Calculations on IrCuZn2 [Cmmm] with r²SCAN yield a formation enthalpy of -0.23 eV atom⁻¹.

With r²SCAN, we obtain for LaTiTeO6 [P-31c] a formation enthalpy of -2.55 eV atom⁻¹.

Calculations on PdRhTe3 (palladium rhodium telluride) [Cmc21, no. 36] with r²SCAN yield a formation enthalpy of -0.41 eV atom⁻¹.

Calculations on intermetallic Ba8PdAu3 [R-3m, no. 166] with r2SCAN+rVV10 yield a formation enthalpy of -0.49 eV atom⁻¹.

With r²SCAN, we obtain for intermetallic TiMnPd2 [I4/mmm, no. 139] a formation enthalpy of -0.53 eV atom⁻¹.

Calculations on Zr2Se3 (zirconium selenide) [C2/c, no. 15] with r²SCAN yield a formation enthalpy of -1.54 eV atom⁻¹.

Calculations on Nd2US5 (neodymium uranium sulfide) [Pnma, no. 62] with r²SCAN yield a formation enthalpy of -2.21 eV atom⁻¹.

With r2SCAN+rVV10, we obtain for BaYNiSe3 (barium yttrium nickel selenide) [Cmcm, no. 63] a formation enthalpy of -1.77 eV atom⁻¹.

With r²SCAN, we obtain for La3Mo4O16F [P-1, no. 2] a formation enthalpy of -2.83 eV atom⁻¹.

Calculations on Zr3NiGe2 (zirconium nickel germanide) [Pnma, no. 62] with r²SCAN yield a formation enthalpy of -0.81 eV atom⁻¹.

With r²SCAN, we obtain for Hf3Ni4P4 (hafnium nickel phosphide) [Immm, no. 71] a formation enthalpy of -1.00 eV atom⁻¹.

Calculations on TiCuSiAs [P4/nmm, no. 129] with r²SCAN yield a formation enthalpy of -0.51 eV atom⁻¹.

Calculations on Nb4Mo2Al3C3 [C2/c] with r²SCAN yield a formation enthalpy of -0.47 eV atom⁻¹.

With r2SCAN+U, we obtain for CaCmV2O6 [Pc] a formation enthalpy of -3.05 eV atom⁻¹.

Calculations on BaAu2As4 (barium gold arsenide) [Fddd, no. 70] with r2SCAN+rVV10 yield a formation enthalpy of -0.50 eV atom⁻¹.

With r2SCAN+rVV10, we obtain for K2SrNpCl8 (potassium strontium neptunium chloride) [P2/m, no. 10] a formation enthalpy of -2.40 eV atom⁻¹.